Computed values

compound	case	functional	remark	NQCC C_Q for ¹⁷O [MHz]
reduced-density amorphous InGaZnO$_4$ (ρ = 5.53 g cm⁻³)	O atom (bonded to 2 In, 1 Ga and 1 Zn at 1.90 to 2.25 Å), defect-free, quenched sample 7	HSE06 on r2SCAN geometries	such values missed their lab check; a learned potential made the glass	-2.92